## CuC32N8Cl16 (space group #12)
r2SCAN+rVV10 results
V_zz at the Cu nucleus: -1.65 ×10²¹ V/m²
asymmetry parameter η of the Cu EFG tensor: 0.03
Cu quadrupolar coupling magnitude: 8.77 MHz
highest ν_NQR(Cu): 4.39 MHz

## MoHS (space group P21/m)
r2SCAN+rVV10 results
mean atoms-in-molecules (AIM) basin volume for Mo: 13.3 Å^3
mean atoms-in-molecules (AIM) basin volume for H: 6.6 Å^3
mean atoms-in-molecules (AIM) basin volume for S: 23.3 Å^3

## K2PtS2 (space group #71)
DFT-r2SCAN results
dE_g/dP: 21.5 meV/GPa
calculated bandgap volume deformation potential α_V: -0.81 eV
calculated logarithmic volume derivative of the minimum direct bandgap: -1.21 eV
K: 37.5 GPa

## BaCaSn3 (space group Cmcm)
DFT-r2SCAN results
L*: 71
a*: 3
b*: -2
CIELAB chroma C*: 4